Calculated properties

r²SCAN gives an In atom (bonded to 5 O and 1 H; to 6 O without the defect; 2.03 Å from the defect) at an O vacancy holding two H (charge 0; as two H on metals; the missing O was bonded to 2 In, 1 Ga and 1 Zn; nearest metals Ga at 2.1 Å, In at 2.2 Å, Zn at 2.3 Å, In at 2.5 Å and Zn at 3.2 Å) in a-InGaZnO4 (remark: not checked against measurements; a learned potential made the glass; with the core hole its sign may differ) an initial-state contribution to the In 1s binding energy shift from the average over In atoms in the defect-free film of 0.20 eV and an initial-state contribution to the In 1s binding energy shift, referenced to the same atom with no defect present of 0.28 eV.